Compound, Space group, System, Theory, Result
Ag2TlBiCl6, No. 146, under biaxial strain of +3% in the (0001) plane, r²SCAN, a-axis lattice constant 7.371 angstrom; length of lattice vector c 18.31 angstrom; calculated density 4.869 g/cm3; average distance from each atom to its closest neighbor 2.724 angstrom; shortest bond length from Cl to its first coordination sphere 2.654 angstrom; maximum first-shell Cl–neighbour separation r_max 3.172 angstrom
ScHfTi2C4, No. 10, -, SevenNet-l3i5 (machine-learned potential), formation enthalpy -0.77 eV per atom